compound & case & theory & mean length of its Ge-Ge bonds to the surface before the kick [Å] & pre-kick Ge-Si bond length in the group [Å] & pre-kick Ge-H bond length in the group [Å] & average length of the F-Si bonds within the group before the kick [Å] & pre-recoil total Bader charge of the fragment [e] \\
\hline
Si$_{0.5}$Ge$_{0.5}$(100)(2×1) with one H at each end of every dimer, after taking up 3.3 × 10¹⁴ HF/cm² & recoil ejection of GeHSiF3 from the surface, T = 0 K, supercell area 1.22 nm², outward normal recoil of the whole GeHSiF$_{3}$ species, with its Ge atom 3.13 Å deeper than the topmost atom and 2 Ge–Ge bonds to the surface & r²SCAN & 2.44 & 2.37 & 1.54 & 1.59 & -0.14 \\